Simulation summary

compound	space group	functional	result
Fe12Ga3Ge	Imm2	PET-OMat-S (machine-learned potential)	enthalpy of formation -0.11 eV atom⁻¹
Ni4CoAu2In3	Pm	PBEsol	magnetic moment per atom 0.20 μB per atom